{"formula": "trigonal In₃GaN₃As", "sg": "P3m1, #156", "xc": "PET-OMAD-S (machine-learned potential)", "remark": "without LO-TO splitting", "highest zone-center phonon [cm⁻¹]": 553}